Computed values

ordered Ba0.5Sr0.5As [#189], (11-20) surface, terminated by a half-occupied layer of Sr, with 2 Ba beneath, from the bulk band edges | r2SCAN+rVV10 | electron affinity 2.15 eV
kyawthuite (BiSbO4) [C2/c] | DFT-r2SCAN | nearest neighbours (Sb–O) 1.97 Å | nearest neighbours (Bi–O) 2.15 Å